Calculated properties

[RS-DDH] TlAu3O6 (No. 12): theoretical widest gap in the density of states around EF = 2.321 eV, theoretical E_gap (HOMO-LUMO) = 2.321 eV
[TASK] ordered Mg0.5Zn0.5S (No. 8): theoretical E_gap = 4.65 eV